rev-vdW-DF2 predicts that orthorhombic ScBa2O3 in Immm, #71 (uniaxially strained by +1.5% along [001]) has a volume of 19.0 Å³/atom.